Calculated properties

amorphous InGaZnO4 of low density (5.24 g/cm³), In atom (neighbours O at 2.04, 2.11, 2.16 and 2.51 Å; nearest metal Zn at 3.05 Å; 1.94 Å from the defect) with the most spin in its sphere at an O vacancy with one H 4.1 Å away (charge 0; as H on metal; the missing O was bonded to 2 In and 1 Zn; the metals nearest to the vacant site are In at 1.8 Å, In at 1.9 Å, Zn at 2.2 Å, Zn at 2.5 Å and In at 3.5 Å) / LAK on r²SCAN geometries (remark: not checked against measurements; a learned potential made the glass; the isotropic part lacks core polarization; this form is never the stable one in HSE06) / isotropic ¹¹⁵In hyperfine coupling: 2721 MHz / principal ¹¹⁵In hyperfine value (smallest in size): 2638 MHz / principal ¹¹⁵In hyperfine value (middle in size): 2643 MHz / principal ¹¹⁵In hyperfine value (largest in size): 2882 MHz